- In-Ga-Zn oxide (amorphous, 2:1:3 metal atomic ratio), O atom (bonded to 2 In and 2 Zn; 3.09 Å from the defect) at interstitial H (charge -1; as H on metal; nearest metals Zn at 1.5 Å, Zn at 1.8 Å, Zn at 1.9 Å, Zn at 2.9 Å and Zn at 3.4 Å): LAK on r2SCAN geometries (remark: such values missed their lab check; a learned potential made the glass; usually not the lowest form at this charge; includes a lasting rearrangement of the glass) ¹⁷O quadrupolar coupling constant C_Q -1.24 MHz
- OH adsorbed on fluorinated wurtzite ZnO(0001), with 5.6 bridging F per nm², coverage 0.92 per nm², intact: r2SCAN+rVV10 (remark: the program warned about an electronic state; a self-trapped state could be lower; the gap nearly closes, so it's sensitive to the cell and method; the slab has an unscreened polarization field) shortest O-Zn bond length between adsorbate and surface 2.09 Å, largest change in O–H bond distance upon adsorption -0.011 Å
- SiF4(ads) → SiF3(ads) + F(ads) over F-precovered (12.3 per nm²) Ru/Si-terminated RuSi(110) of the CsCl type, slab cell with a surface area of 0.97 nm²: rev-vdW-DF2 (remark: this method missed its lab check on clean surfaces' barriers; the layer has a lower arrangement that the search missed; the surface itself rearranges; counts from the reactant's rearranged layer; may include a further rebuilding of the surface; it binds differently on the clean surface) change in transition-state energy from the clean surface, with both energies relative to the gas 1.07 eV
- bare Pd(111), ordered monolayer of the carboxylic acid C5H10O2 (R-COOH → RCOO* + ½ H2, R = butyl), 3.81 molecules per nm², 1 per cell: BEEF-vdW on rev-vdW-DF2 geometries (remark: not checked against measurements; r2SCAN+rVV10's magnetism here may be an artefact) monolayer formation energy per molecule from the uncoated substrate and the vapor (negative values favorable) -0.13 eV, work function of the bare surface 5.47 eV
- amorphous SiO2 with 4.1 F per nm², C atom (bonded to 3 H and N; one of 2 alike) of intact adsorbed 1,3-dimethylimidazol-2-ylidene, coverage 0.69 per nm²: HSE06 ΔSCF on r2SCAN+rVV10 geometries (remark: not checked against measurements; one small patch, and a learned potential made the glass; the surface is metastable, as it has a lower form) core-level C 1s binding-energy shift (relative to C bonded to 3 H and N in gaseous IMe) 0.58 eV
- GaAl7N8 (space group Cm), Ir on Ga's site, an ordered alloy: r2SCAN meta-GGA (remark: the spin is unsure) number of unpaired electrons in the +2 charge state 0.0, number of unpaired electrons in the +1 charge state 1, number of unpaired electrons in the 0 charge state 2, number of unpaired electrons in the -1 charge state 3, number of unpaired electrons in the -2 charge state 2, number of unpaired electrons in the -3 charge state 1
- defect complex of N_O and H near the interface of amorphous HfO2 on amorphous In3GaZn2O8, a-In3GaZn2O8 side of interface 1, d = 2.6 Å: r2SCAN meta-GGA (remark: one site in one model; a metastable level in HSE06; the glass itself may hold the carrier; the passivant doesn't stay bonded at the defect; includes a wider rearrangement of the stack; the same calculation in HSE06 missed its lab check) thermodynamic charge-state transition energy (+4/+3) measured from the valence band top of amorphous In3GaZn2O8 0.53 eV, thermodynamic charge-state transition energy (+3/+2) measured from the valence band top of amorphous In3GaZn2O8 0.51 eV
- HCOOH(a) → CHOH(a) + O(a) on the Ru(0001) surface with a preadsorbed oxygen density of 5.9 atoms/nm², slab cell with a surface area of 1.02 nm²: optB88-vdW//rev-vdW-DF2 (remark: not checked against measurements) energy change of the surface reaction, each species adsorbed on its own 0.35 eV
- Sn–N bond breaking by HF2⁻(aq) in the SnF3-NHSn(OH)3 cluster model of an oxidized Sn nitride surface, 3 additional explicit water molecules, 1 M etchant, pathway in which the metal first binds the incoming group: ωB97M-V/SMD//B3LYP-D4 (remark: this method missed its lab check; the metal has fewer neighbors than in many solids, so may react far more easily than its film; the metal may hold too few waters; ωB97M-V's barriers on metals are below measured ones; forms with a further bridge, which can be much lower, were left out) gas-phase electronic contribution to the activation free energy at 25 °C 183.8 kJ mol⁻¹, continuum solvation correction ΔΔG_solv to the free-energy barrier at 25 °C -70.6 kJ mol⁻¹, ΔZPVE term in ΔG‡ (25 °C) -6.2 kJ mol⁻¹, thermal contribution to the activation enthalpy (excluding zero-point energy) at 25 °C -0.5 kJ mol⁻¹, entropy term (-TΔS) of the free energy barrier at 25 °C 2.6 kJ mol⁻¹
- the reaction Al(CH3)2Cl* → Al(CH3)Cl* + CH3* on Al-terminated RuAl(100) precovered with 13.0 F per nm², 1.07 nm² cell: r2SCAN+rVV10//rev-vdW-DF2 (remark: the same calculation in rev-vdW-DF2 missed its lab check on clean surfaces' barriers; the barrier may be too high, as the path starts above the reactants' lowest state; the surface itself rearranges; the layer rearranges into a higher form than its reference, and a lower one may exist; it binds differently on the clean surface) change in transition-state energy from the clean surface, with both energies relative to the gas -0.09 eV
- CHCHCHCHCHCH* → CHCHCHCCHCH* + H* on Rh(100): r2SCAN+rVV10//rev-vdW-DF2 (remark: not checked against measurements) energy change of the surface reaction, each species adsorbed on its own -0.12 eV
- gaseous Hf(OMe)4(py), name: tetramethoxo(pyridine)hafnium: G0W0@ωB97X-D3(BJ)//ωB97X-D3(BJ) (remark: not checked against measurements) negative of the energy of occupied level 19 relative to vacuum, counted from the highest, degenerate levels grouped 18.2 eV, negative of the energy of occupied level 20 relative to vacuum, counted from the highest, degenerate levels grouped 21.1 eV, negative of the energy of occupied level 21 relative to vacuum, counted from the highest, degenerate levels grouped 21.2 eV, negative of the energy of occupied level 22 relative to vacuum, counted from the highest, degenerate levels grouped 24.6 eV, negative of the energy of occupied level 23 relative to vacuum, counted from the highest, degenerate levels grouped 25.7 eV, negative of the energy of occupied level 24 relative to vacuum, counted from the highest, degenerate levels grouped 29.3 eV